Calculated properties

Within rev-vdW-DF2//r2SCAN+rVV10, the reaction O-H* + O-Sb(OEt)2* → (O)2Sb(OEt)* + EtOH (later ligand exchange; following O-H* + Sb(OEt)3 → O-Sb(OEt)2* + EtOH; the grafted Sb is bonded to one O of the surface) on amorphous SiO2 with 4.1 OH per nm² (1.45 nm² cell) (remark: r2SCAN+rVV10 missed its lab check on barriers; one patch of a glass that a learned potential made) is found to have a ΔE‡ of 0.61 eV, a barrier for the back reaction of the adsorbed products of 0.05 eV and an overall energy barrier including desorption (largest rise from any state to a later one) of 0.77 eV.

interstitially incorporated H close to where the Al2O3 film meets the 4H-SiC(0001) substrate (0.4 Å deep in amorphous Al2O3, counted from interface 2 (C face (000-1) of 4H-SiC), coordinated by 1 C at charge +1, by 1 C at charge -1) was studied in HSE06 (remark: one site in one model; a metastable level; the H stays a proton, with its electrons on the stack's own atoms; this method missed its lab check), where its (+1/0) charge transition level above the VBM of 4H-SiC equals 2.43 eV, its +1/0 charge-transition level with respect to the 4H-SiC CBM, positive below it equals 0.71 eV, its (+1/0) charge transition level above the VBM of amorphous Al2O3 equals 4.83 eV and its depth of the (+1/0) defect level below the conduction band edge of amorphous Al2O3 equals 0.60 eV.

Within HSE06, Ga vacancy near the interface of coherently strained Al0.5Ga0.5N on GaN(0001) (in GaN, 3.6 Å from interface 1 (GaN (0001), Ga face, against Al0.5Ga0.5N), 4 N neighbours) (remark: one site in one model; the defect moves or rebonds away from this site; this method missed its lab check; includes rebonding) is found to have a ΔQ (+3/0) of 11.8 amu^½ Å.

Within rev-vdW-DF2, the band of the O-H stretch of hydrogen-bonded OH bonded to two Hf (the lower in wavenumber of 2 such; one mode per cell) at the reacting site after the step O-H* + MoO2Cl2 → O-MoO2Cl* + HCl on OH-terminated monoclinic HfO2(001) (7.6 bridging OH nm⁻²) (1.1 nm² surface cell) (remark: such values missed their lab check in r2SCAN+rVV10; the product may have lower forms) is found to have a harmonic wavenumber of 2816 1/cm.

the antipolar Pbca phase of ZrO2 with La and W substituted on 12.5% and 6.25% of the cation sites, respectively (stress-free, Zr26La4W2O64 SQS supercell, one configuration) was studied in HSE06 on r2SCAN+rVV10 geometries (remark: not checked against measurements), where its calculated bandgap energy (counting any defect levels) equals 3.85 eV.

Within r2SCAN, Ti-for-Mo substitution at the (103)[010] symmetric tilt grain boundary in MoSi2 with the C11b structure (segregation site: most compressed Mo, boundary area per solute atom = 0.99 nm²) (remark: not checked against measurements) is found to have an E_seg relative to a substitutional site in bulk MoSi2 (negative if bound) of -0.11 eV.

Within optB88-vdW//rev-vdW-DF2, BH2I* → BH2* + I* on Mo(111) (remark: the same calculation in rev-vdW-DF2 missed its lab check; no saddle was found on the path) is found to have a forward barrier on the proposed reaction coordinate, measured from the adsorbed reactant of 0.03 eV.

a freestanding (001)-oriented monoclinic HfO2 (P21/c) thin film with a thickness of 6 cation layers (2×1 surface cell, unpassivated surfaces, 2 Nd_Hf and 1 V_O per 53 Å² supercell, dopants in the central layers of the slab) was studied in r2SCAN on r2SCAN+rVV10 geometries (remark: not checked against measurements; the doped film is only metastable), where its solution energy of neodymium for host + hexagonal Nd2O3 → Nd-doped host + monoclinic HfO2 equals 0.915 eV per Nd and its abs. change in face-to-face E_vac offset (doped vs. undoped) equals 0.59 eV.

Within r2SCAN+rVV10//rev-vdW-DF2, the reaction AlH(iPr-amd)* → AlH* + iPr-amd* on Al-terminated Ni2Al3(10-11) (iPr-amd: N,N'-diisopropylacetamidinate) (remark: this method puts whole depositions too far uphill) is found to have a ΔrE for separately adsorbed species of -0.12 eV.

a near-interface Ga vacancy, Si3N4 on the polar faces of Al0.25Ga0.75N (in Al0.25Ga0.75N, 3.9 Å from interface 2 (Al0.25Ga0.75N (000-1), N face, against Si3N4), 4 N neighbours) was studied in HSE06 (remark: one site in one model; a metastable level; the defect moves or rebonds away from this site; this method missed its lab check; includes rebonding), where its vertical CTL from q = +3 to q = +2 with respect to the Al0.25Ga0.75N VBM equals 2.32 eV, its Franck-Condon relaxation energy in charge state +2 after the vertical transition from +3 equals 1.12 eV, its vertical CTL from q = +2 to q = +3 with respect to the Al0.25Ga0.75N VBM equals 0.41 eV, its Franck-Condon relaxation energy in charge state +3 after the vertical transition from +2 equals 0.80 eV and its ΔQ (+3/+2) equals 4.1 amu^½ Å.

An O atom (bonded to 2 Si at 1.63 to 1.70 Å with an angle of 148°; 2.2 Å from the defect's centre; 1.8 Å into the Si from the interface) at a Si vacancy (charge 0; 2.1 Å into the Si from the interface) in a stack of SiO2/Si(001) stack under +1.5% biaxial strain (tensile) was studied in HSE06 ΔSCF (remark: atoms' shifts narrowly missed their lab check; one small model of the interface; atoms move off their sites), where its ΔBE (O 1s, same atom, with defect minus without) equals -0.54 eV.

Within PBEsol on HSE06 geometries, Au on Si's site next to Bi on Si's site in diamond cubic Si (Fd-3m) (charge -1, spin 1/2, about C1 symmetry, nucleus: Si with 3 Si at 2.32 to 2.36 Å and 1 Au at 2.37 Å, 3.91 Å from the atom with the most spin) is found to have a spin-up minus spin-down electron count in the atom's Voronoi cell of 0.129 electrons.

The Cd_In–P_In center in indium phosphide (charge +1, Cs symmetry, local vibrational mode: the 6th highest of 9 found about its light atoms, mostly of atoms other than the defect's P, in a phonon gap) was studied in r2SCAN (remark: its lab check passed, but had no case like this; further local modes may be missing), where its harmonic wavenumber equals 253 1/cm.

the reaction Ru(CH3NC(CH3)NCH2)(Me-amd)* → Ru(Me-amd)* + CH3NC(CH3)NCH2* on Al/Ru-terminated RuAl(110) (Me-amd: N,N'-dimethylacetamidinate) was studied in harmonic transition-state theory on RPBE//rev-vdW-DF2 (remark: the barrier may be too low, as DFT didn't follow the whole path; the barrier may be far too high, as the path may not begin at the reactant's lowest pose), where its log10 k_fwd (s⁻¹) at 200 °C equals -3.0, its log10 k_fwd (s⁻¹) at 300 °C equals 0.0, its log10 k_fwd (s⁻¹) at 400 °C equals 2.0 and its log10(k_rev/s⁻¹) at 300 °C, per site at unit coverages equals -7.9.

HCOOH on Ru(0001) with 9.8 preadsorbed O atoms per nm² (supercell area of 1.02 nm²) was studied in rev-vdW-DF2, where its nearest surface Ru distance from adsorbate O equals 2.15 angstrom, its r_max(O–C), adsorbate-internal bonds equals 1.31 angstrom, its d(C–H) in the adsorbate equals 1.10 angstrom and its d(O–H) in the adsorbate equals 1.01 angstrom.

Within r2SCAN, the point defect Sb_Al in rhombohedral lanthanum aluminate (charge 0, atom: O with 1 Al at 1.88 Å, 1 Sb at 2.08 Å and 4 La at 2.50 to 3.02 Å, 2.1 Å from the defect) is found to have a net Bader charge on O in the ground state of -1.46 e and a change in O Bader charge relative to the perfect crystal of 0.09 e.

A Zn atom (with a share of the trapped electrons; neighbours O at 1.95, 2.03 and 2.05 Å; nearest metal Ga at 2.41 Å; 2.92 Å from the defect) at an O vacancy holding one H (charge -1; as H on metal; the missing O was bonded to 2 Ga and 2 Zn; nearest metals Zn at 1.3 Å, Ga at 1.9 Å, Ga at 2.4 Å, Zn at 2.5 Å and Zn at 2.9 Å) in amorphous oxide with a metal composition of In:Ga:Zn = 1:1:4 was studied in HSE06 ΔSCF on r2SCAN geometries (remark: not checked against measurements; a learned potential made the glass; metals trap two of the electrons, and in HSE06 such forms are almost never as stable as charge +1; without the cell's charged background, about 0.2 eV higher per unit of positive charge), where its Zn 2p XPS binding energy shift vs. the mean over Zn atoms in the defect-free film equals -0.15 eV.

Vacancy-assisted Na migration in trinickel silicide (Pm-3m) (on the Ni sublattice, in a pair with one Ni vacancy) was studied in r2SCAN (remark: not checked against measurements), where its impurity–vacancy binding energy (positive if attractive) equals 0.55 eV.

Within B3LYP-D4/C-PCM with no outer waters, the [Y(HSO4)(H2O)8]²⁺ complex in water (tricapped trigonal prismatic, singlet, ligand bound by 1 sulfuryl O, protonated at sulfuryl O; ligand, in any protonation state: sulfate) is found to have an O-H bond distance (most positive H) of 0.972 angstrom, a zero point energy EZP of 590.6 kJ/mol and a CN_Y of 9.

CCHCHCHCO* → CCHCHCHC* + O* on Ir(100) was studied in optB88-vdW//rev-vdW-DF2 (remark: the same calculation in rev-vdW-DF2 missed its lab check), where its reaction barrier measured from the adsorbed reactant equals 0.58 eV.

Within DD-r2SCAN, the Hf_Ga–Va_O center in beta-gallium oxide (C2/m) (on a 6-coordinated Ga (⟨Ga–O⟩ = 2.00 Å) and a 4-coordinated O (⟨O–Ga⟩ = 2.01 Å), M = 1 μB (q = +2) and 0 μB (q = +1), metastable structure at q = +2, +1) (remark: one charge is never the lowest (negative U); the pair isn't bound at some charges; such values missed their lab check) is found to have a vertical emission energy for radiative electron capture at charge state +2 of 1.16 eV and an E_abs for electron photoemission to the conduction band from q = +1 (vertical) of 3.76 eV.

The N_O–Sc_Mg center in magnesium oxide (most favourable atomic arrangement for each defect charge) was studied in DD-r2SCAN (remark: the pair may not be bound; not checked against measurements), where its charge-state +2 relaxation volume, Fermi level pinned to the valence band edge equals 11.0 Å^3 and its V_rel (q = +2, EF = CBM) equals 31.8 Å^3.

Within rev-vdW-DF2, Ni(CH2CHCH)Cp adsorbed on Ni/Si-terminated NiSi(010) (axes b < a < c) (remark: this method missed its lab check; an adsorbate's ring lies on the surface, and has nearly left its metal) is found to have a formation energy relative to Ni(s), CH4(g) and H2(g) of 6.98 eV.

Within r2SCAN+rVV10, a top Cr atom (originally bonded to 5 F) carrying 1 Cl (the surface has 1 F fewer) on CrF3(01-12), fivefold site (1.27 nm² supercell) (remark: a state may be metastable) is found to have a Bader charge on Cr of 2.02 e, an outward atomic displacement of Cr of 0.07 angstrom, a minimum Cr-surface bond length of 1.89 angstrom and a number of surface atoms still bonded to the Cr atom of 5.

Within ωB97X-D3(BJ), the reactant complex of the gas-phase ligand exchange Mo(CH2CHCH2)Cp(CO)2 + Al(C2H5)3 → Mo(C2H5)Cp(CO)2 + Al(CH2CHCH2)(C2H5)2 (spin-zero state) is found to have a ΔS(298 K, 1 bar) relative to separated reactants of -183.0 J/(mol K) and a Hirshfeld group charge Q of the atoms originating from the first reactant of 0.18 e.

the reaction Si3H8* → SiH3SiH2SiH2* + H* on Si-terminated NiSi2(111) precovered with 1.7 PF3 per nm² (1.15 nm² cell) was studied in harmonic transition-state theory on rev-vdW-DF2 (remark: this method missed its lab check on clean surfaces' barriers; an adsorbed state may be short-lived; only an estimate, as no saddle converged), where its log10(k_rev/s⁻¹) at 300 °C, per site at unit coverages equals 0.4.

Within HSE06 on r2SCAN geometries, an O atom (bonded to 2 In and 1 Ga; to 2 In and 2 Ga without the defect; 3.34 Å from the defect) at an O vacancy (charge +2; the missing O was bonded to 3 In; nearest metals In at 2.0 Å, In at 2.3 Å, In at 2.4 Å, Ga at 3.1 Å and Ga at 3.4 Å) in amorphous oxide with a metal composition of In:Ga:Zn = 3:2:1 (remark: such values missed their lab check; a learned potential made the glass) is found to have a NQCC C_Q for ¹⁷O of 3.56 MHz.

An O atom (bonded to 2 In and 1 Ga; 3.58 Å from the defect) at an O vacancy with one H 4.1 Å away (charge -1; as H on metal; the missing O was bonded to 2 Ga and 1 Zn; the metals nearest to the vacant site are In at 2.0 Å, In at 2.1 Å, In at 2.4 Å, Ga at 2.8 Å and Ga at 3.5 Å) in InGaZnO4 in the amorphous state was studied in LAK on r2SCAN geometries (remark: such values missed their lab check; a learned potential made the glass; it may ionize in a larger cell; metals trap two of the electrons, and in HSE06 such forms are almost never as stable as charge +1), where its NQCC C_Q for ¹⁷O equals 3.99 MHz.

Within LAK on r2SCAN geometries, an O atom (bonded to 1 In, 1 Ga and 1 Zn; 3.14 Å from the defect) at interstitial H (charge -1; as H on metal; nearest metals In at 1.8 Å, In at 2.7 Å, Zn at 2.8 Å, Zn at 2.9 Å and Zn at 3.5 Å) in amorphous In-Ga-Zn oxide (In:Ga:Zn = 2:1:1) (remark: such values missed their lab check; a learned potential made the glass; usually not the lowest form at this charge; the sign means little, as η is near 1) is found to have a NQCC C_Q for ¹⁷O of -4.87 MHz.

titanium dioxide (P42/mnm) (rutile-type, pulled along [001] with all other stress components at zero) was studied in r2SCAN, where its initial modulus of elasticity equals 406 GPa.

The ligand transfer F* + AlCl(CH3)2 → Cl* + AlF(CH3)2, which hands Cl to a top Ga atom (originally bonded to 5 F; already with 1 Cl in place of as many F) on GaF3(01-12), fivefold site (2.01 nm² supercell) was studied in ωB97M-V//r2SCAN+rVV10 (remark: r2SCAN+rVV10 missed its lab check on barriers; a higher saddle may lie on the way; no saddle was found; other bonds change too; the ligand ends on another atom), where its activation energy referenced to the starting configuration of the path equals 1.71 eV.

tetragonal SrTiO3(001) with SrO termination, initially bare, after exchange of 0.8 O/nm², each for 2 F (1.21 nm² supercell) was studied in r2SCAN+rVV10, where its mean net atomic charge (Bader) before modification, surface Ti that gains 1 added F neighbours equals 2.32 e, its mean Bader charge of surface Ti bonded to 1 added F, after modification equals 2.31 e, its mean interatomic distance, prior to modification, along the Ti–O back bonds that stay intact, for surface Ti binding 1 added F equals 1.957 angstrom and its mean bond distance from surface Ti carrying 1 added F to its back-bonded O neighbours, intact bonds, after modification equals 1.910 angstrom.